When the etch step (*O)SiF3 + H(g) → *OH + SiF3(g) (H• breaking the last Si-O back bond, from the O side; once the site has reacted with 2 HF) on amorphous SiO2 with 4.1 OH per nm² (at a site with one Si that starts bonded to F at 1.56, F at 1.57, F at 1.57 and O at 1.60 Å, whose 1.60 Å bond breaks, 1.45 nm² cell) is calculated with HSE06-D3(BJ)//r2SCAN+rVV10 (remark: one patch of a glass that a learned potential made; one site of one small amorphous model; the surface is metastable, as it has a lower form), the calculated band gap of the thin slab before the reaction step, including surface states is 7.53 eV, the vacuum-referenced highest occupied eigenvalue of the slab prior to the step is -9.13 eV, the slab conduction band minimum (CBM) including surface states, relative to vacuum, before reaction is -1.60 eV, the calculated gap between the highest occupied and lowest unoccupied levels of the thin slab, surface states included, after the step and loss of any gaseous product is 7.56 eV, the vacuum-referenced energy of the slab's highest occupied state after reaction and desorption of any volatile product is -8.95 eV and the E_LUMO − E_vac of the slab (after the step, any gaseous product desorbed) is -1.39 eV.
We ran HSE06-D3(BJ)//r2SCAN+rVV10 on the reaction O-H* + AlHMe2 → O-AlMe2* + H2 (first ligand exchange) on hydroxylated α-Al2O3(0001) surface with 15.3 nm⁻² of bridging OH (A_cell = 1.37 nm²) (remark: other bonds change too) and found that its calculated electronic gap of the thin slab model with its surface states in the TS structure is 5.51 eV, its calculated electronic gap of the thin slab model with its surface states following the reaction and release of any volatile product is 5.43 eV, its E_HOMO − E_vac of the slab after the reaction step with any gaseous product removed is -6.42 eV and its vacuum-referenced LUMO level of the slab after the step and desorption of any gaseous product is -0.99 eV.
When the reaction O-H* + SiH3Cl → O-SiH3* + HCl (first ligand exchange) on hydroxylated monoclinic HfO2(-111), with 2.3 terminal OH and 2.3 bridging OH per nm² (1.31 nm² cell) is calculated with HSE06-D3(BJ)//r2SCAN+rVV10 (remark: other bonds change too), the calculated electronic gap of the thin slab model with its surface states following the reaction and release of any volatile product is 5.78 eV, the E_HOMO − E_vac of the slab after the reaction step with any gaseous product removed is -7.55 eV and the vacuum-referenced LUMO level of the slab after the step and desorption of any gaseous product is -1.77 eV.
When the reaction GeH3(g) + H* → GeH4(g) (abstraction by a radical) at a surface Ge atom next to Ge on H:Si(001)-2×1 (A_cell = 2.36 nm²) is calculated with HSE06-D3(BJ)//r2SCAN+rVV10 (remark: its k-points omit Γ, so the gap may be too wide), the calculated thin-slab band gap including surface states before the reaction is 2.42 eV, the position of the slab's highest filled level on the vacuum scale prior to the reaction step is -5.61 eV, the lowest unoccupied orbital energy of the unreacted slab on the vacuum scale is -3.19 eV, the calculated electronic gap of the thin slab model with its surface states following the reaction and release of any volatile product is 1.38 eV, the E_HOMO − E_vac of the slab after the reaction step with any gaseous product removed is -5.30 eV and the vacuum-referenced LUMO level of the slab after the step and desorption of any gaseous product is -3.92 eV.
We ran HSE06-D3(BJ)//r2SCAN+rVV10 on the etch step (*Si)SiBr3 + H(g) → *Si• + SiHBr3(g) (H• breaking the last Si-Si back bond) on Si(111), with one H on each top Si atom (1.15 nm² cell) (remark: its k-points omit Γ, so the gap may be too wide) and found that its calculated band gap of the thin slab before the reaction step, including surface states is 1.85 eV, its vacuum-referenced highest occupied eigenvalue of the slab prior to the step is -5.59 eV, its slab conduction band minimum (CBM) including surface states, relative to vacuum, before reaction is -3.74 eV, its calculated gap between the highest occupied and lowest unoccupied levels of the thin slab, surface states included, after the step and loss of any gaseous product is 1.50 eV, its vacuum-referenced energy of the slab's highest occupied state after reaction and desorption of any volatile product is -5.30 eV and its E_LUMO − E_vac of the slab (after the step, any gaseous product desorbed) is -3.80 eV.
We ran HSE06-D3(BJ)//r2SCAN+rVV10 on the etch step *Ga + *NH2 + HBr(g) → *Ga-Br + NH3(g) (HBr turning NH2 into NH3; once the site has reacted with 1 HBr) on GaN(10-10), with one OH on each top Ga and one H on each top N (0.99 nm² cell) (remark: other bonds change too) and found that its calculated gap between the highest occupied and lowest unoccupied levels of the thin slab, surface states included, after the step and loss of any gaseous product is 2.39 eV, its vacuum-referenced energy of the slab's highest occupied state after reaction and desorption of any volatile product is -7.33 eV and its E_LUMO − E_vac of the slab (after the step, any gaseous product desorbed) is -4.93 eV.
We ran HSE06-D3(BJ)//r2SCAN+rVV10 on the etch step (*Ge)2(*GeBr)GeBr + HCl(g) → (*Ge)2GeBrCl + *GeHBr (HCl breaking the Ge-Ge dimer bond) on Ge(100)-(2×1), with one Br on each dimer atom (1.28 nm² cell) (remark: its k-points omit Γ, so the gap may be too wide) and found that its calculated band gap of the thin slab before the reaction step, including surface states is 1.64 eV, its vacuum-referenced highest occupied eigenvalue of the slab prior to the step is -6.29 eV, its slab conduction band minimum (CBM) including surface states, relative to vacuum, before reaction is -4.66 eV, its calculated thin-slab bandgap (transition state, surface states included) is 1.36 eV and its calculated thin-slab band gap including surface states with the products adsorbed is 1.64 eV.
We ran HSE06-D3(BJ)//r2SCAN+rVV10 on the reaction SiH(NMe2)3 → SiH(NMe2)2* + NMe2* (dissociative adsorption) on bare β-Si3N4(0001) (A_cell = 1.50 nm²) and found that its calculated thin-slab band gap including surface states before the reaction is 3.77 eV, its position of the slab's highest filled level on the vacuum scale prior to the reaction step is -6.76 eV, its lowest unoccupied orbital energy of the unreacted slab on the vacuum scale is -2.99 eV, its calculated electronic gap of the thin slab model with its surface states in the TS structure is 3.37 eV and its calculated band gap of the thin slab with adsorbed products (surface states included) is 3.26 eV.
We ran HSE06-D3(BJ)//r2SCAN+rVV10 on the etch step F2(g) → F (on 1 Cu) + F (on 3 Cu), with the surface's Cu-Cu and Cu-Cu formed, and Cu-Cu and Cu-Cu parted (F2 breaking its F-F bond) on bare Cu2O(111) slab (A_cell = 1.24 nm²) (remark: a state is metallic, and so sensitive to the k-mesh; its electronic state is in doubt; the surface is metastable, as it has a lower form) and found that its calculated thin-slab band gap including surface states with the products adsorbed is 0.54 eV.
When the etch step (*C)3SiH + Cl(g) → (*C)3Si• + HCl(g) (Cl• taking H) on (0001) face of 4H-SiC with one hydrogen atom bonded to every surface silicon atom (A_cell = 0.98 nm²) is calculated with HSE06-D3(BJ)//r2SCAN+rVV10 (remark: on the hexagonally stacked one of this polytype's two terraces), the calculated band gap of the thin slab before the reaction step, including surface states is 3.44 eV, the vacuum-referenced highest occupied eigenvalue of the slab prior to the step is -6.51 eV, the slab conduction band minimum (CBM) including surface states, relative to vacuum, before reaction is -3.07 eV, the calculated gap between the highest occupied and lowest unoccupied levels of the thin slab, surface states included, after the step and loss of any gaseous product is 2.21 eV, the vacuum-referenced energy of the slab's highest occupied state after reaction and desorption of any volatile product is -5.64 eV and the E_LUMO − E_vac of the slab (after the step, any gaseous product desorbed) is -3.43 eV.
We ran HSE06-D3(BJ)//r2SCAN+rVV10 on the reaction O-H* + InCp → O-In* + CpH (first ligand exchange) on amorphous InGaZnO4 with 6.9 OH per nm² (1.16 nm² cell) (remark: one patch of a glass that a learned potential made) and found that its calculated thin-slab band gap including surface states before the reaction is 3.00 eV, its position of the slab's highest filled level on the vacuum scale prior to the reaction step is -6.69 eV, its lowest unoccupied orbital energy of the unreacted slab on the vacuum scale is -3.68 eV, its calculated electronic gap of the thin slab model with its surface states in the TS structure is 1.79 eV, its calculated electronic gap of the thin slab model with its surface states following the reaction and release of any volatile product is 2.55 eV and its E_HOMO − E_vac of the slab after the reaction step with any gaseous product removed is -6.21 eV.
When the etch step *GeBr + HBr(g) → *GeBr-Br + H (on 1 O) (HBr splitting its H-Br bond; once the site has reacted with 1 HBr) on clean rutile GeO2(110) surface (A_cell = 1.07 nm²) is calculated with HSE06-D3(BJ)//r2SCAN+rVV10 (remark: sensitive to the slab's thickness), the calculated band gap of the thin slab before the reaction step, including surface states is 3.07 eV, the vacuum-referenced highest occupied eigenvalue of the slab prior to the step is -8.55 eV and the slab conduction band minimum (CBM) including surface states, relative to vacuum, before reaction is -5.48 eV.